Calculated properties

PBEsol on r2SCAN+rVV10 geometries run on a free-standing (201) film of 8 cation layers cut from antipolar orthorhombic (Pbca) HfO2, indexed on a 10.0 × 5.2 × 5.0 Å cell, with 3 H2O taken up on each face per 74 Å² cell (remark: not checked against measurements) finished: E_rel w.r.t. monoclinic P21/c bulk and H2O(g) at 0 K = 182.5 meV per cation, bulk energy difference ΔE, parent phase minus monoclinic (P21/c) phase = 42.3 meV per cation